Simulation summary

Task: estimate the vdW-DF-cx result for WMoSTe3 (space group Pmc2_1, #26) (+2% biaxial strain in the (001) plane).
Answer: hole effective mass (harmonic mean over directions) 1.258 mₑ

Q: What does SevenNet-0 (machine-learned potential) give for CaPbS2 (space group R-3m, #166)?
A: The formation energy from the elements is -1.3 eV/atom.